Simulation summary

With EAM (force field), we obtain for tetragonal Fe4Ag5 (I4/mmm, #139) a modulus of rigidity (Hill average) of 46.33 GPa, a VRH Young's modulus of 123.6 GPa, an elastic stiffness coefficient c11 of 202.4 GPa, an elastic stiffness coefficient c12 of 65.26 GPa, an elastic stiffness coefficient c13 of 104.5 GPa and an elastic stiffness coefficient c33 of 164.7 GPa.

With vdW-DF3-opt2, we obtain for Ga4PAsSb2 (Pmm2) (remark: without LO-TO splitting) a highest-frequency Γ mode without LO–TO splitting of 314 cm⁻¹.